{"compound": "Cs3Bi7Se12", "space_group": "Cm", "method": "hybrid DFT (HSE06)", "calculated E_gap [eV]": 1.1}
{"compound": "Li4GaCr3O8", "space_group": "No. 10", "method": "r2SCAN+U", "calculated E_gap [eV]": 3.6}
{"compound": "La4Zn2O", "space_group": "No. 139", "method": "r2SCAN+rVV10", "calculated E_gap [eV]": 0.0}
{"compound": "Sc2ZrN3", "space_group": "No. 164", "method": "DFT (r2SCAN)", "calculated E_gap [eV]": 0.0}
{"compound": "TbAgOSe", "space_group": "P4/nmm", "method": "DFT (r2SCAN)", "remark": "4f levels left out", "calculated E_gap [eV]": 1.5}
{"compound": "LaTmO3", "space_group": "No. 62", "method": "DD-r2SCANH", "remark": "4f levels left out", "calculated E_gap [eV]": 7.5}
{"compound": "RbZn4P3", "space_group": "R-3m", "method": "hybrid DFT (HSE06)", "calculated E_gap [eV]": 1.1}
{"compound": "Ag2ZrTe3", "space_group": "No. 12", "method": "hybrid DFT (HSE06)", "calculated E_gap [eV]": 1.0}
{"compound": "Sr2YSbO6", "space_group": "No. 14", "method": "hybrid DFT (HSE06)", "calculated E_gap [eV]": 5.8}
{"compound": "yttrium francisite (YCu3O2(SeO3)2Cl)", "method": "r2SCAN+U", "calculated E_gap [eV]": 1.8}
{"compound": "Sr2Au3As", "space_group": "No. 44", "method": "r2SCAN+rVV10", "calculated E_gap [eV]": 0.0}
{"compound": "LaIr2Zn2", "space_group": "I4/mmm", "method": "DFT (r2SCAN)", "calculated E_gap [eV]": 0.0}